First-principles data

Compound & Space group & Case & Theory & Remark & Result \\
\hline
Cs3RbK2Bi2 & #156 & - & PBEsol & - & formation energy -0.39 eV per atom \\
Bi2In2Te3S3 & Pm & - & PET-MAD-S 1.6+D3(BJ) (machine-learned potential) & - & formation energy -0.47 eV per atom \\
MgRh4Al3 & #65 & - & r²SCAN & - & computed band gap 0.00 eV \\
W2S3Se & Cm & +2.4% biaxial strain in the (100) plane & rev-vdW-DF2 & - & hole mass (harmonic mean over directions) 0.642 m_e; energy relative to the unstrained cell 16.89 meV/atom; mean in-plane stress, positive in tension 5.960 GPa \\
HfPSe & #71 & - & MS0 & - & density of states within about 0.2 eV of the Fermi level 0.144 states/eV per atom \\
C5FeO5 & #15 & at 0.5 GPa & LAK & - & electron effective mass 3.42 electron masses \\
Ga2TeSe & P63mc & - & rev-vdW-DF2 & - & electron effective mass 0.09 electron masses \\
Mn2Co3GaS8 & R-3m & - & r²SCAN & not the ground state & bulk modulus 100 GPa \\
AuHSe & #2 & - & PBEsol+D3 & - & density of states within about 0.2 eV of the Fermi level 0.470 states/eV per atom \\
Pt5PdCo6 & #71 & +2.4% biaxial strain in the (001) plane & PBEsol & - & magnetic moment 1.12 μB per atom \\
CoNiPt2 & #47 & Pmmm order with 50% unlike pairs & BEEF-vdW & - & magnetic moment 0.81 μB per atom \\
Cs5AuO2S & #123 & - & MACE-MPA-0 (machine-learned potential) & - & formation energy -1.03 eV per atom \\
TaHf2Cr4Mo & #47 & - & WC & - & density of states within about 0.2 eV of the Fermi level 1.141 states/eV per atom \\
delafossite CuInO2 & #166 & - & r²SCAN & - & computed smallest direct gap 1.181 eV \\
Cu2MnGa & #225 & spins parallel & PBEsol & - & volume 12.5 Å³ per atom \\
IrAsTe & #29 & -1.5% uniaxial strain along [010] & TASK & - & computed smallest direct gap 1.706 eV \\
CoCu5Pd3 & #44 & at 10 GPa & LDA & - & density of states within about 0.2 eV of the Fermi level 0.920 states/eV per atom; spin polarisation near the Fermi level -65.98 %; largest spin moment on one atom 1.636 μB \\
ordered In0.25Al0.75As & #13 & - & HSE06 & - & computed band gap 0.00 eV \\
Ca2AuP & #160 & - & r²SCAN & - & bulk modulus 40 GPa \\
Hf6CN2 & #162 & -1% biaxial strain in the (10-10) plane & SevenNet-0 (machine-learned potential) & - & volume 15.7 Å³ per atom \\
NaHSe & #99 & - & r2SCAN+D3(BJ) & doubtful & hole mass (harmonic mean over directions) 1.191 m_e \\
Th2NAsO & #8 & - & MACE-MPA-0+D3(BJ) (machine-learned potential) & - & formation energy -2.40 eV per atom \\
TiWAl10 & #149 & +1% biaxial strain in the (0001) plane & PBEsol & - & volume 15.8 Å³ per atom \\
Mg2Zn2S3Se & #35 & - & HSE06 & - & formation energy -1.20 eV per atom \\